PBEsol (partly with r²SCAN force constants) + T-matrix and Boltzmann transport run on zincblende GaAs, P interstitial, +1 charge state, 1 × 10²⁰ defects per cm³, excluding phonon scattering by free carriers (remark: the same calculation in r2SCAN missed its lab check on dopants that give free carriers; the defect's scattering is probably a little low; from a small supercell, whose images affect the defect strongly) finished: mode-averaged phonon-defect scattering rate at ν = 0.5 THz = 0.77 ns⁻¹, mode-averaged phonon-defect scattering rate at ν = 1 THz = 70 ns⁻¹, mode-averaged phonon-defect scattering rate at ν = 1.5 THz = 63 ns⁻¹, mode-averaged phonon-defect scattering rate at ν = 2 THz = 78 ns⁻¹, mode-averaged phonon-defect scattering rate at ν = 3 THz = 68 ns⁻¹, mode-averaged phonon-defect scattering rate at ν = 4 THz = 69 ns⁻¹
r²SCAN+rVV10 run on bare Si(100) in the p(2×2) buckled-dimer reconstruction, C atom (bonded to O and Mo; C-O 1.14 Å, C-Mo 2.07 Å; one of 3 alike) of intact adsorbed Mo(CO)6, at a coverage of 0.85/nm² (remark: at best metastable, as a reacted form is lower) finished: height along the surface normal, measured from the adsorbate-free slab's topmost heavy atom = 3.8 Å
HSEsol run on cubic CaF2 (Fm-3m, cubic), Ca monovacancy, most favourable atomic arrangement for each defect charge (remark: not checked against measurements) finished: principal value of the isotropic elastic dipole tensor, P, for q = -2 and EF = E_VBM (positive = expansive) = 9.8 eV
rev-vdW-DF2 run on one yttrium atom on an unsupported, defect-free monolayer of 1H-NbS2, at the saddle point for penetration through the sheet finished: out-of-plane distance from the centre plane of the sheet = 0.99 Å, QTAIM charge of Y = 1.80 e, Hirshfeld spin moment of Y = 0.00 Bohr magnetons, N↑ − N↓ = 0 Bohr magnetons, nearest-neighbour Y–S distance = 2.50 Å, nearest-neighbour Y–Nb distance = 3.12 Å
DFT-r2SCAN run on Ru Σ7 (0001) twist GB (hcp) with Ta, 1 solute atom per 1.33 nm² (remark: not checked against measurements) finished: ΔE_seg,FS from substitutional bulk Ru, solute in as-cleaved position, negative if bound = -0.36 eV
HSE06-D3(BJ)//r²SCAN+rVV10 run on clean mixed-dimer InP(001)-(2×4) surface, reaction GaCl3(g) → GaCl2* + Cl* (dissociative adsorption; GaCl2 goes to the P atom and Cl to the In atom) at the two atoms of one dimer (bare In and bare P), 2.77 nm² simulation cell (remark: r2SCAN+rVV10 missed its lab check on barriers; the saddle may be that of another motion) finished: Ea from the adsorbed state = 0.38 eV, apparent activation energy (TS relative to the separated reactants) = -1.89 eV, reverse activation barrier Ea(rev) = 0.01 eV, effective energy barrier (largest climb from any state to any later state on the path) = 0.38 eV
DD-RSH-CAM run on tausonite (SrTiO3), Mo-on-Ti substitution (remark: this charge state isn't settled) finished: nearest-neighbor Mo-O distance (charge state -4) = 2.04 Å, Δr(Mo) from the lattice site, q = -4 = 0.01 Å
DFT-r2SCAN run on 4H-SiC (P63mc, hexagonal), Se-on-C substitution, h configuration on the C sublattice, M(q = +1) = 1 μ_B, M(q = 0) = 0 μ_B (remark: such energies were too low in their lab check) finished: vertical optical ionization energy, electron to the conduction band, initial charge state 0 = 0.76 eV, vertical transition energy for radiative hole capture, initial charge state 0 = 1.85 eV
r²SCAN+rVV10 run on ZrO2:Gd (12.5 cat%) in the monoclinic P21/c phase with compensating V_O on 3.12% of sites, film constrained in plane to the (111) net of the polar phase, biaxially strained by +2%, own lowest-energy orientation, alloy modeled by one Zr28Gd4O62 SQS finished: average volume per cation = 34.97 Å^3, mean in-plane stress (tensile positive) = -1.2 GPa
DFT-HSE06 run on Sn on Se's site in free-standing monolayer 1T-SnSe2 (remark: the same atoms are lower as another defect; such values missed their lab check) finished: transition level ε(+1/+2) measured from the VBM = 0.29 eV, transition level ε(+1/+2) measured down from the CBM = 1.23 eV, (+2/+1) transition level referenced to vacuum = -6.29 eV
r²SCAN+rVV10//rev-vdW-DF2 run on the reaction W(CH3C(CH2)(CH3)N)* → W* + CH3C(CH2)(CH3)N* on W(110) (remark: the same calculation in rev-vdW-DF2 missed its lab check; the saddle is mainly another motion than the bond's breaking) finished: activation energy from the adsorbed reactant = 0.14 eV
rev-vdW-DF2 run on vinyltrimethylsilane adsorbed on bare Cu(111), adsorbed without dissociation, 1.14/nm² (remark: the same calculation in r2SCAN+rVV10 missed its lab check) finished: adsorption energy, defined as E(adsorbate/surface) − E(surface) − E(free adsorbate) = -0.59 eV
scalar-relativistic r²SCAN run on an isolated pair of neutral Lu and W atoms, lowest electronic state found, spin-unrestricted finished: net number of unpaired spins at a separation of 1.5 Å = 1, net number of unpaired spins at a separation of 1.6 Å = 1, net number of unpaired spins at a separation of 1.8 Å = 3, net number of unpaired spins at a separation of 2 Å = 3
HSE06 on r²SCAN+rVV10 geometries run on tetragonal (P42/nmc) HfO2 with uncompensated vacancies on 6.25% of the O sites, stress-free, Hf32O60 cell (remark: not checked against measurements; the tetragonal cell is distorted, and is tetragonal only on average) finished: E_HOMO − E_HOMO(polar Pca2_1 phase), anion-aligned = 0.12 eV, E_CBM − E_CBM(polar Pca21 phase), aligned at the anions = -0.02 eV
r²SCAN+rVV10 run on bare TiN(100) surface, Zr atom (bonded to 4 N, and to N of the surface) of intact adsorbed Zr(NMe2)4, at a coverage of 0.86/nm² finished: Zr-N bond length (min) = 2.12 Å, maximum Zr–N bond length = 2.22 Å, distance from adsorbate Zr to the bonded surface N atom = 2.34 Å, height along the surface normal, measured from the adsorbate-free slab's topmost heavy atom = 2.4 Å
r²SCAN with half a core hole run on InGaZnO4 in the amorphous state, O atom (of those within 4 Å) whose 1s level changes most at an O vacancy (charge 0) (remark: such values missed their lab check; a learned potential made the glass; some sites may ionize in a larger cell; some sites include a lasting rearrangement of the glass) finished: shift of the O K-edge absorption threshold with respect to the same atom in the absence of the defect, maximum across 64 sites = 0.44 eV, 1σ width of the distribution of O K-edge absorption onset shifts over 64 sites = 0.39 eV, O K-edge XAS onset shift vs. the same atom without the defect (mean of the 3 sites with 2 Ga and 1 Zn nearest neighbors) = -0.31 eV, O K-edge XAS onset shift vs. the same atom without the defect (mean of the 6 sites with 1 Ga and 2 Zn nearest neighbors) = -0.29 eV, O K-edge XAS onset shift vs. the same atom without the defect (mean of the 6 sites with 2 In and 1 Ga nearest neighbors) = -0.30 eV, shift of the onset of the O K-edge absorption (relative to the same atom without the defect, mean over the 8 sites where it's bonded to 2 In, 1 Ga and 1 Zn) = -0.36 eV